Compound & Symmetry & Method & Valence band edge splitting ΔE$_{v}$ between spin channels [eV] & Width of the fully spin-polarized energy window above the CBM [eV] \\
\hline
NaCrSi$_{2}$O$_{6}$ pyroxene & - & r2SCAN+U & 1.06 & 0.86 \\
Sr3Ce2PuN6 & C2/m & DFT (r2SCAN) & 0.69 & 0.13 \\
Na$_{2}$LaCeTi$_{4}$O$_{12}$ & C2 & r2SCAN+U & 1.88 & 0.03 \\
Co$_{2}$MnO$_{6}$ (cobalt manganese oxide) & Cmce & r2SCAN+U+rVV10 & 0.09 & 0.22 \\